In the lab, Al2Ca (Fd-3m) shows a formation enthalpy of -100 kJ/mol. At the AM05 level, C15 Al2Ca (remark: doubtful: it includes the strain energy of another functional's geometry) shows a formation energy of -0.31 eV/atom.
At the DFT (PBEsol) level, WTa5C2N4 [Cm] (remark: doubtful: it includes the strain energy of another functional's geometry) shows a formation energy of -0.96 eV/atom.
According to DFT-LDA, Ge2Bi2SeTe4 [Cm] has a formation energy of -0.08 eV/atom.
At the r2SCAN+D4 level, Bi3SbSe3Te3 [R3m] shows a formation energy of -0.32 eV/atom.
According to SevenNet-0 (machine-learned potential), VWP2Cl2 [P-6m2] (remark: doubtful: it includes the strain energy of another functional's geometry) has a formation energy of -0.39 eV/atom.
According to revPBE+D3(BJ), GaIn2Sb2P [Cm] has a formation energy of -0.08 eV/atom.
At the PBE+U level, intermetallic MgEuTl [Pnma] shows a formation energy of -0.30 eV/atom.
At the PET-MAD-S 1.6 (machine-learned potential) level, Ge2Si9C [P3m1] shows a formation energy of 0.18 eV/atom.
According to MACE-MPA-0+D3(BJ) (machine-learned potential), GaInO3 (gallium indium oxide) [Cm] has a formation energy of -1.85 eV/atom.
According to DFT (PBE), Nb5C2N3 [R-3m] has a formation energy of -0.87 eV/atom.
According to SevenNet-l3i5 (machine-learned potential), VRuSi (vanadium ruthenium silicide) [F-43m] has a formation energy of -0.48 eV/atom.
At the DFT (PBE) level, ScAl3O6 (scandium aluminum oxide) [R3] shows a formation energy of -3.10 eV/atom.
According to DFT (PBE), HfTi2ZrN4 [P2/m] has a formation energy of -1.68 eV/atom.
At the r2SCAN meta-GGA level, Pd2PSb2Cl [P21] shows a formation energy of -0.38 eV/atom.
According to DFT (PBEsol), Ba2ZrRuO6 (barium zirconium ruthenium oxide) [Fm-3m] has a formation energy of -2.64 eV/atom.
At the DFT (PBE) level, In2B3N3P2 [Cm] shows a formation energy of -0.04 eV/atom.
According to r2SCAN meta-GGA, ZnInAlO4 [Imma] has a formation energy of -2.25 eV/atom.
According to DFT-LDA, intermetallic AgIn [P4/mmm] (remark: doubtful: it includes the strain energy of another functional's geometry) has a formation energy of 0.07 eV/atom.
According to DFT (PBE), ordered In0.25Ga0.75N [Pm-3m] (remark: doubtful: it includes the strain energy of another functional's geometry) has a formation energy of 0.02 eV/atom.
According to SCAN, Ge2AsScO5 [P3m1] (remark: doubtful: it includes the strain energy of another functional's geometry) has a formation energy of -1.57 eV/atom.
At the MACE-MPA-0 (machine-learned potential) level, CaCuSnO4 (calcium copper tin oxide) [I4mm] shows a formation energy of -1.68 eV/atom.
At the r2SCAN meta-GGA level, PbCs2ClF6 [Fm-3m] shows a formation energy of -2.18 eV/atom.
According to PBE+D3, MgSbSe3 [R-3] has a formation energy of -0.46 eV/atom.
According to WC, TaNiSi (tantalum nickel silicide) [F-43m] has a formation energy of -0.37 eV/atom.
At the PET-MAD-S 1.6 (machine-learned potential) level, ordered PtSn0.5Si0.5 [Pmn21] shows a formation energy of -0.60 eV/atom.
At the PET-MAD-S 1.6+D3(BJ) (machine-learned potential) level, ordered Mg0.25Zn0.75F2 [Immm] shows a formation energy of -2.93 eV/atom.
At the SCAN level, Sn2Re2S7Se [P3m1] (remark: doubtful: it includes the strain energy of another functional's geometry) shows a formation energy of -0.13 eV/atom.
At the PET-OMat-S (machine-learned potential) level, Sn2GeTe3 [P-3m1] shows a formation energy of -0.22 eV/atom.
According to PET-OMat-S (machine-learned potential), NbW2MoS8 (niobium tungsten molybdenum sulfide) [P-6m2] (remark: doubtful: it includes the strain energy of another functional's geometry) has a formation energy of -0.85 eV/atom.
According to PW91, Cu2InAlO4 (copper indium aluminum oxide) [P-3m1] has a formation energy of -1.52 eV/atom.
At the r2SCAN+rVV10 level, Ge2Pb9C [P3m1] (remark: doubtful: it includes the strain energy of another functional's geometry) shows a formation energy of 0.57 eV/atom.
According to DFT (PBE), intermetallic V6Mn7Ga13 [R-3m] has a formation energy of -0.14 eV/atom.